DFT results

r2SCAN meta-GGA run on C15 PuRu2 finished: interband ε2 (3 eV) = 20, interband ε2 (5 eV) = 9.9
r2SCAN meta-GGA run on tetragonal Y2ZrP3 in I4/mmm, #139 finished: interband ε2 (3 eV) = 11, interband ε2 (5 eV) = 8.2